The C-H pair (C_O–H_i) in beta-gallium sesquioxide [C2/m] (at the O site with 3 Ga neighbors (average distance 1.91 Å), spin moment 1 μB in the 0 charge state and 0 μB in the -1 charge state) was studied in HISS (remark: one charge is never the lowest (negative U); such values missed their lab check), where its vertical emission energy if radiative (electron capture at charge 0) equals 0.98 eV and its vertical photoionization energy (electron release from charge -1) equals 3.51 eV.